HSE12s gives the AlCd₂AgO₄(100) surface (space group No. 121) (7.6 Å film) a calculated smallest valence-to-conduction band gap at the same k-point of 1.867 eV.
r2SCAN meta-GGA predicts that the TaBa₂N₃(001) surface (space group No. 15) (6.6 Å film) has a calculated smallest valence-to-conduction band gap at the same k-point of 2.102 eV.